| Compound | Symmetry | Functional | Result |
|---|---|---|---|
| orthorhombic Ir₂RhLaB₂ | Cmmm, #65 | r2SCAN | n(Ir 5d) per atom summed over filled states 7.8; E_F-referenced center of mass of the occupied Ir 5d partial DOS -3.62 eV; n(B 2p) per atom summed over filled states 2.5; E_F-referenced center of mass of the occupied B 2p partial DOS -4.61 eV |
| NaAuH2 | R-3m | r2SCAN | shear modulus μ 9.1 GPa; modulus of elasticity 24.2 GPa; Poisson's ratio (μ) 0.32; crystal density 6.38 g/cc; K 20.7 GPa; elastic anisotropy index Aᵁ 0.91 |
| monoclinic Ga₄Ag₂La₃ | C2/m, #12 | r2SCAN | imaginary part of the interband dielectric function at 0.5 eV 36; imaginary part of the interband dielectric function at 0.75 eV 22; imaginary part of the interband dielectric function at 1 eV 36; imaginary part of the interband dielectric function at 1.25 eV 37; imaginary part of the interband dielectric function at 1.5 eV 29; imaginary part of the interband dielectric function at 2 eV 22 |
| monoclinic Y₆GeTe₂S₃ | C2/m, #12 | r2SCAN | n(Y 4d) per atom summed over filled states 2.1; n(Ge 4s) per atom summed over filled states 1.3; E_F-referenced center of mass of the occupied Ge 4s partial DOS -8.59 eV; n(Ge 4p) per atom summed over filled states 3.3; E_F-referenced center of mass of the occupied Ge 4p partial DOS -2.07 eV; n(Te 5s) per atom summed over filled states 1.6 |
| trigonal ScY₂S₃ | P-3m1, #164 | r2SCAN | imaginary part of the interband dielectric function at 0.5 eV 15; imaginary part of the interband dielectric function at 0.75 eV 5.2; imaginary part of the interband dielectric function at 1 eV 2.8; imaginary part of the interband dielectric function at 1.25 eV 2.0; imaginary part of the interband dielectric function at 1.5 eV 1.6; imaginary part of the interband dielectric function at 2 eV 1.4 |
| tetragonal Cu₂Mg₄Y | P4₂/mnm, #136 | r2SCAN | principal component of the electric field gradient at the copper site 1.96 ×10²¹ V/m²; copper electric field gradient (EFG) asymmetry parameter 0.43; absolute value of eQV_zz/h at the copper nucleus 10.4 MHz; highest zero-field quadrupole resonance frequency of the Cu nuclei 5.36 MHz |
| tetragonal Zn₄Pt₃Ni | I4/mmm, #139 | r2SCAN | shear modulus μ 68.5 GPa; modulus of elasticity 183 GPa; Poisson's ratio (μ) 0.34; crystal density 13.8 g/cc; K 188 GPa; elastic anisotropy index Aᵁ 0.90 |
| tetragonal ReTl₂OCl₅ | I4mm, #107 | HSE06 | calculated E_g^dir 2.30 eV; calculated fundamental gap including spin–orbit effects 1.87 eV; calculated direct gap E_g,dir with spin-orbit coupling included 2.33 eV |